Computed values

| crystal | space group | case | functional | bulk modulus K [GPa] | measured |
|---|---|---|---|---|---|
| antifluorite dirubidium sulfide | Fm-3m | - | CHGNet 0.3.0 (machine-learned potential) | 14 | - |
| MnNbBaP2 | I-4m2 | - | SevenNet-0 (machine-learned potential) | 68 | - |
| Ga3In2N5 | R3m | - | SevenNet-l3i5+D3(BJ) (machine-learned potential) | 154 | - |
| lanthanum monoarsenide | P63/mmc | starting from the NiAs-type structure | PBE+D3 | 65 | LaAs (Fm-3m): bulk modulus 92 GPa |